First-principles data

crystal, space group, case, method, K0 [GPa]
BaSi₄O₉, C2, on the lattice of PbSi4O9, DFT-HSE06, 169